Simulation summary

crystal	space group	system	theory	remark	result
Al4 Ga2 La1	Cmmm	-	r2SCAN	-	density 4.765 g/cm³; mean distance to the nearest neighbour 2.689 Å; lattice constant a 4.288 Å; lattice constant b 14.74 Å; lattice constant c 4.258 Å; mean distance from the La site to its 16 nearest neighbours 3.393 Å
MgYCu2	Fm-3m	-	r2SCAN	-	elastic constant C44 21.19 GPa; Poisson's ratio (Hill average) 0.362; longitudinal speed of sound in a polycrystal 4.376 km/s; transverse speed of sound in a polycrystal 2.034 km/s; elastic Debye temperature 259.7 K
SnSi3	Imm2	+1.6% uniaxial strain along [001]	PBEsol	-	volume 23.4 Å³ per atom
Bi2 Cu1 O6 Ru1	R3	at a pressure of 4 GPa	HISS	not the ground state	net moment 0.30 μB per atom